Relaxed structures from a DFT study of In on Hf's site near the interface of amorphous HfO2 on amorphous In3GaZn2O8

They can include metastable forms and reference structures, such as a clean host or a free molecule. Learned potentials proposed many of the starting structures, and made any amorphous part.

A periodic cell (Ga20Hf79In61O320Zn40, charge -1), relaxed in HSE06:
520
Lattice="11 11 0 -11 11 0 0 0 26.6804" pbc="T T T"
O 7.957 12.164 0.035
O 4.331 5.744 0.33
In 1.726 9.239 0.275
O 4.328 16.811 0.333
In 1.708 20.241 0.259
O -5.961 11.044 0.538
O 4.897 11.108 0.592
Ga 0.845 4.097 0.745
O -7.521 8.31 0.722
O 3.479 8.287 0.729
Ga 0.828 15.076 0.76
O -0.492 5.404 0.924
O -0.506 16.384 0.925
In -1.319 1.873 0.98
In -1.358 12.829 0.958
O 0.41 7.792 1.127
Zn -5.94 12.904 1.108
Zn 4.997 12.952 1.129
O 0.446 18.749 1.095
O -3.957 5.336 1.412
Zn -4.091 7.419 1.421
O -3.963 16.299 1.438
Zn 6.905 7.382 1.453
O -3.571 9.675 1.47
O 7.347 9.675 1.511
O -2.137 7.37 1.585
O -2.136 18.367 1.581
In -1.387 9.408 1.797
In -1.457 20.436 1.773
O 0.605 2.604 1.908
O 0.693 10.222 1.9
In -9.103 11.943 1.916
In 1.912 11.937 1.919
O 0.595 13.582 1.913
O 0.68 21.215 1.882
O 1.939 5.078 1.969
In -6.157 9.536 1.962
In 4.917 9.539 1.961
Zn 7.201 11.529 2.05
O 1.935 16.067 1.974
In 3.664 6.543 2.1
In 3.65 17.553 2.111
Zn -3.794 11.429 2.272
In -2.104 5.284 2.36
Ga 0.732 6.468 2.411
O -7.45 13.162 2.431
Zn 5.926 15.181 2.417
In -2.101 16.273 2.361
Ga 0.729 17.46 2.407
O -1.774 11.42 2.489
O 9.222 11.434 2.475
O 3.522 13.179 2.466
O -4.565 13.296 2.521
O 6.412 13.338 2.516
Zn -5.067 15.145 2.461
O -1.829 3.229 2.804
O -5.623 7.646 2.761
O 5.369 7.631 2.791
O -1.829 14.213 2.786
O -7.905 10.42 2.926
O 3.11 10.41 2.925
Zn 3.015 3.832 3.266
O 2.116 7.361 3.279
Zn 3.013 14.847 3.29
O 2.108 18.368 3.279
O 4.597 16.066 3.444
O 4.596 5.045 3.453
O -5.242 10.725 3.546
O 5.775 10.77 3.537
O -0.508 5.983 3.666
In 1.534 9.259 3.692
O -0.511 16.986 3.664
In 1.498 20.262 3.678
Zn -6.807 11.857 3.844
Zn 4.198 11.851 3.849
O -0.751 9.109 3.891
O -0.769 20.116 3.869
In -0.009 3.371 4.016
Zn -3.24 13.439 3.974
Zn 7.725 13.412 3.963
In -0.001 14.353 4.008
O -3.109 5.647 4.248
O -3.111 16.642 4.247
O 0.639 1.3 4.311
O 0.636 12.295 4.329
In -1.075 11.124 4.527
In 9.918 11.134 4.506
In -5.247 6.597 4.663
In 5.747 6.599 4.675
In -1.782 7.403 4.668
In -1.789 18.41 4.657
O 1.843 4 4.76
O 1.835 15.007 4.774
O -3.739 8.115 4.876
O 7.258 8.115 4.891
O -3.006 11.685 4.954
O 8.007 11.701 4.971
In -4.392 9.954 5.318
In 6.614 9.974 5.283
O -7.554 12.323 5.507
O 3.444 12.323 5.511
O -1.203 14.687 5.648
O -1.197 3.703 5.66
O 3.811 6.91 5.69
O -9.184 9.309 5.731
O 1.821 9.301 5.748
O -3.939 14.103 5.687
O 7.058 14.106 5.689
O 3.811 17.916 5.676
Ga -2.914 4.66 5.853
Ga -2.914 15.663 5.854
In 2.588 5.264 6.221
In -9.497 12.109 6.249
In 2.588 16.273 6.228
O -6.286 9.717 6.316
O 4.718 9.714 6.31
In 1.508 12.109 6.26
O -4.695 5.527 6.351
O -4.694 16.519 6.354
Ga -7.679 8.481 6.503
Ga 3.331 8.478 6.516
O -0.376 11.016 6.538
O 10.625 11.02 6.525
O -1.111 18.905 6.546
O -1.118 7.909 6.555
Ga -6.765 11.411 6.911
Ga 4.239 11.406 6.907
Zn -5.502 14.603 6.871
Zn 5.498 14.603 6.869
Zn 0.294 9.159 6.979
In -3.393 12.43 6.957
In 7.605 12.43 6.961
Zn 0.29 20.164 6.969
O -3.592 10.366 7.208
O 7.396 10.366 7.197
O -5.453 12.577 7.399
O 5.543 12.58 7.401
O 3.823 4.259 7.493
O -2.211 5.3 7.47
O 1.011 5.503 7.492
O 3.826 15.268 7.494
O -2.202 16.297 7.464
O 1.008 16.501 7.495
In -0.437 3.965 7.672
In -0.436 14.961 7.667
O 0.834 2.237 7.92
Ga -1.863 7.031 7.944
O -8.284 11.279 7.912
O 2.721 11.279 7.916
O 0.832 13.236 7.926
Ga -1.861 18.032 7.936
O -1.935 2.305 8.077
O -1.935 13.302 8.075
Zn -4.64 6.05 8.171
O 2.808 8.106 8.25
Zn -4.64 17.049 8.172
O 2.798 19.108 8.236
In -0.711 11.567 8.572
In 10.289 11.57 8.563
O 7.53 7.546 8.739
O -3.473 7.55 8.744
O -4.675 15.078 8.812
O 6.324 15.082 8.813
O 0.466 9.753 8.869
O 0.461 20.755 8.861
Zn 1.467 6.715 8.979
Zn 1.465 17.716 8.98
In -3.981 9.654 9.088
In 7.015 9.651 9.075
O -0.601 7.009 9.291
O -0.603 18.01 9.288
Zn -5.588 12.317 9.413
Zn 5.408 12.318 9.409
Zn -8.878 12.918 9.354
Zn 2.123 12.919 9.359
In 4.296 4.46 9.537
In -8.398 9.774 9.523
In 2.609 9.778 9.526
In 4.297 15.462 9.539
O -5.995 10.385 9.576
O 5.001 10.386 9.576
In -2.99 3.354 9.748
O -1.976 10.032 9.737
O 9.02 10.033 9.728
O -3.721 12.25 9.729
O 7.275 12.254 9.726
In -2.988 14.353 9.749
O -0.974 4.225 9.794
O -5.741 6.416 9.83
O 5.26 6.413 9.828
O -0.974 15.224 9.793
O -7.025 13.45 9.887
O 3.974 13.453 9.89
O 2.653 5.643 10.248
O 2.653 16.646 10.248
Ga -0.507 8.789 10.26
Ga -0.513 19.792 10.253
O -0.589 1.185 10.518
O -0.587 12.186 10.524
O 1.316 8.018 10.712
O -8.693 11.434 10.739
O 2.307 11.436 10.744
O 1.315 19.025 10.704
Ga -1.209 5.893 10.78
Ga -1.209 16.893 10.775
In -4.005 7.044 10.984
In 6.995 7.045 10.982
In 3.766 7.169 11.133
O 6.633 9.062 11.15
In 3.768 18.168 11.137
O 1.638 2.95 11.182
O -3.001 5.258 11.167
O -4.367 9.061 11.158
In 8.507 11.571 11.243
O 1.638 13.951 11.186
O -3 16.259 11.164
O -1.847 7.651 11.326
In -2.491 11.573 11.251
O -1.848 18.652 11.323
O -7.438 9.135 11.537
O 3.564 9.135 11.539
Ga -5.848 10.12 11.539
Ga 5.154 10.12 11.537
In -0.4 3.015 11.579
In -0.399 14.016 11.583
O -2.495 2.695 11.767
Zn -10.254 11.373 11.841
Zn 0.748 11.372 11.848
O -2.494 13.697 11.768
In -7.446 12.909 11.92
In 3.554 12.91 11.923
O 4.035 4.054 12.114
In 2.023 4.769 12.104
O -0.206 9.674 12.084
O 4.035 15.056 12.115
In 2.024 15.77 12.104
O -0.209 20.676 12.078
O -0.134 5.22 12.166
O -5.584 11.874 12.221
O 5.415 11.874 12.223
O -0.133 16.223 12.164
O -5.6 6.739 12.547
O 5.399 6.739 12.543
In 1.315 8.308 12.783
In 1.313 19.313 12.777
Zn -2.963 4.198 12.906
Zn -2.959 15.204 12.904
O -2.943 10.691 13.028
O 8.053 10.691 13.021
In -1.885 8.787 13.082
In -1.887 19.789 13.078
O -0.174 1.506 13.155
O 2.593 6.581 13.163
O -0.175 12.506 13.16
O 2.591 17.584 13.159
Ga 4.965 5.088 13.273
Ga 4.966 16.087 13.275
O -8.381 12.003 13.562
O 2.617 12.002 13.565
O -5.798 9.85 13.669
O 5.203 9.85 13.672
O -4.613 15.09 13.799
O 6.385 15.088 13.805
O 1.229 3.923 13.948
O -0.308 7.479 13.857
O -0.308 18.484 13.854
Zn -5.132 8.043 13.98
Zn 5.867 8.041 13.978
O 1.228 14.924 13.95
O -3.272 7.739 14.103
O 7.727 7.737 14.097
Hf -4.64 11.409 14.214
Hf 6.358 11.412 14.211
Zn -7.627 10.365 14.331
Zn 3.373 10.364 14.333
O -1.809 4.585 14.416
Hf -0.034 5.568 14.369
O -1.803 15.589 14.413
Hf -0.029 16.574 14.368
O -8.765 8.766 14.636
O 2.236 8.763 14.641
Hf 1.193 2.025 14.684
Zn -1.208 11.725 14.705
Zn 9.791 11.732 14.699
Hf 1.192 13.025 14.688
O 4.319 5.299 15.01
O 4.314 16.301 15.01
O -5.785 12.923 15.097
O 5.211 12.922 15.101
Hf 3.128 6.995 15.343
Hf 3.13 18.001 15.341
O -10.506 10.949 15.391
O 0.498 10.947 15.395
O -2.923 11.448 15.394
O 8.076 11.457 15.384
Zn -2.713 6.719 15.579
Zn -2.706 17.72 15.572
O -0.553 2.441 15.661
O -6.108 7.976 15.673
O 4.891 7.972 15.672
O -0.556 13.435 15.664
O 1.481 5.905 15.812
Hf -5.173 14.895 15.774
Hf 5.819 14.898 15.78
O 1.485 16.911 15.81
O -0.995 5.948 16.249
O -5.138 10.763 16.181
O 5.869 10.765 16.186
O -8.536 13.378 16.23
O 2.465 13.369 16.234
O -0.988 16.949 16.247
O -7.88 10.718 16.287
O 3.127 10.713 16.29
Hf -1.744 3.861 16.441
O -4.053 5.454 16.389
O -3.509 13.808 16.389
O 7.482 13.81 16.389
Hf -1.737 14.865 16.436
O -4.038 16.446 16.383
Hf -9.627 9.74 16.683
Hf 1.379 9.737 16.686
Hf -6.656 12.212 16.848
Hf 4.348 12.208 16.855
O -3.354 7.942 17.069
O 7.644 7.937 17.062
O 2.473 7.826 17.247
Hf -5.185 8.936 17.201
Hf 5.813 8.93 17.2
O 2.476 18.832 17.245
Hf -3.206 11.922 17.322
Hf 7.787 11.919 17.316
O -6.332 14.39 17.339
O 4.659 14.389 17.345
O -0.204 8.292 17.386
O -0.203 19.292 17.383
O 0.137 4.119 17.598
Hf 0.645 6.416 17.638
O 0.154 15.114 17.59
Hf 0.656 17.418 17.64
O -1.522 10.693 17.675
O 9.47 10.693 17.669
Hf 2.016 3.319 17.91
Hf 2.036 14.319 17.914
O -1.751 2.092 18.232
O -2.364 4.666 18.217
O -1.744 13.085 18.249
O -2.349 15.661 18.214
O -5.052 12.273 18.323
O 5.955 12.273 18.332
Hf -3.905 17.023 18.347
Hf -1.955 19.812 18.346
Hf -3.916 6.029 18.355
O -5.685 7.399 18.434
O 5.319 7.394 18.436
Hf -1.954 8.817 18.352
O -6.497 9.901 18.523
O 4.501 9.895 18.527
O -3.775 10.032 18.521
O 7.222 10.021 18.513
O -9.713 10.681 18.473
O 1.299 10.679 18.478
O 2.18 5.189 18.703
O -7.635 12.893 18.677
O 3.375 12.885 18.686
O 2.196 16.191 18.703
O 0.901 2.142 19.121
O 0.911 13.144 19.128
Hf -0.514 0.578 19.227
Hf -0.5 11.574 19.235
O -5.008 15.807 19.318
O 5.972 15.818 19.32
Hf -0.951 3.692 19.439
Hf -7.36 8.161 19.416
Hf 3.642 8.153 19.421
Hf -5.755 14 19.448
Hf -0.928 14.684 19.433
O -0.307 5.897 19.503
O -2.652 7.202 19.504
Hf 5.257 13.999 19.464
O -0.292 16.883 19.499
O -2.632 18.185 19.487
O 1.53 7.74 19.764
O 1.531 18.735 19.755
O -0.969 9.502 20.001
Hf -5.103 10.709 20.029
Hf 5.901 10.691 20.029
O -0.978 20.495 19.999
Hf -8.508 11.697 20.097
Hf 2.515 11.686 20.105
O -4.174 13.44 20.516
O 6.841 13.468 20.53
Hf 1.534 5.792 20.634
O 3.639 6.545 20.645
Hf 1.553 16.794 20.637
O -1.171 1.954 20.688
O -2.284 4.518 20.736
O -8.278 9.739 20.747
O -6.487 12.041 20.725
O 4.535 12.037 20.733
O -1.148 12.952 20.709
O -2.27 15.495 20.726
O 3.647 17.561 20.659
O 2.732 9.729 20.759
O -5.93 9.036 20.904
O 5.072 9.023 20.913
O 0.482 4.005 21.032
O -10.369 11.2 21.001
O 0.653 11.198 21.006
O 0.509 15.004 21.029
Hf -1.693 6.358 21.147
O -6.7 14.691 21.142
Hf -1.676 17.337 21.135
Hf 0.72 9.086 21.203
O 4.314 14.689 21.164
Hf 0.717 20.088 21.195
O -3.68 10.641 21.383
O 7.345 10.627 21.35
O -8.708 12.936 21.723
O 2.326 12.928 21.731
O 0.116 7.002 21.878
O 0.129 17.98 21.876
Hf -3.487 3.489 22.033
Hf -3.507 14.494 21.998
Hf 0.295 2.153 22.092
O -2.95 7.627 22.104
Hf 0.344 13.16 22.081
O -2.922 18.602 22.074
Hf 4.396 5.495 22.233
Hf 4.407 16.495 22.242
O -4.576 5.21 22.408
O -4.584 16.216 22.367
O 2.258 5.653 22.529
O 2.274 16.642 22.538
Hf -7.088 9.152 22.607
Hf 3.915 9.154 22.622
Hf 8.245 9.524 22.639
Hf -6.85 13.156 22.65
Hf -2.784 9.539 22.672
Hf 4.19 13.148 22.677
O 1.974 8.58 22.837
O -0.769 9.418 22.802
O 1.983 19.563 22.812
O -0.737 20.387 22.799
O -2.125 5.389 23.075
O -6.788 11.05 23.124
O 4.242 11.045 23.136
O -2.134 16.356 23.069
O -2.025 2.626 23.252
O -6.193 7.385 23.267
O 4.776 7.366 23.266
O 6.232 13.342 23.276
O -4.807 13.372 23.261
O -2.115 13.624 23.291
O 4.024 4.048 23.621
O 4.061 15.052 23.65
O 0.616 0.691 23.717
O 0.607 11.688 23.724
O 0.473 3.271 23.812
Hf -3.726 6.601 23.808
Hf 1.36 6.876 23.83
O 0.427 14.258 23.814
Hf -3.728 17.588 23.787
Hf 1.354 17.879 23.823
O 7.268 8.629 24.177
O 8.672 10.955 24.173
O -3.72 8.665 24.263
O -2.381 10.926 24.259
Hf -1.255 4.219 24.526
O -7.776 12.84 24.569
O 3.228 12.832 24.574
Hf -1.278 15.224 24.556
Hf -0.48 10.262 24.695
Hf -3.47 12.723 24.688
Hf 7.575 12.664 24.722
Hf -0.48 21.267 24.691
O -7.241 9.219 24.844
O -0.062 5.931 24.908
O 3.78 9.21 24.86
O -4.859 11.204 24.948
O -0.058 16.921 24.908
O -5.238 5.832 25.011
O 5.749 5.777 24.971
O 6.148 11.232 25.021
O 2.821 17.323 25.039
O 2.8 6.289 25.051
O 0.597 8.519 25.248
O 0.62 19.518 25.222
Hf 1.18 1.922 25.253
Hf -6.865 11.133 25.272
Hf 4.145 11.131 25.299
Hf 1.175 12.907 25.266
O -2.978 3.568 25.378
O -2.582 6.306 25.487
O -2.953 14.52 25.5
O -2.578 17.255 25.471
Hf 3.868 4.322 25.597
Hf -6.5 7.415 25.597
Hf 4.49 7.38 25.592
Hf 3.842 15.372 25.611
In 7.28 9.771 26.051
Hf -3.69 9.907 26.074
O -0.148 0.608 26.182
O -0.389 3.164 26.192
O -1.691 9.166 26.222
O -0.177 11.595 26.188
O -0.398 14.133 26.207
O -1.634 20.152 26.236
O 2.185 3.506 26.298
Zn -4.226 4.692 26.295
O 2.164 14.524 26.283
Zn -4.23 15.718 26.304
Hf -0.964 7.124 26.366
O -5.706 14.169 26.375
O 5.256 14.256 26.446
Hf -0.964 18.122 26.37
O -8.62 11.298 26.503
O 2.33 11.299 26.477
O 6.021 8.159 26.593
O -4.951 8.328 26.556
O -3.053 11.976 26.645
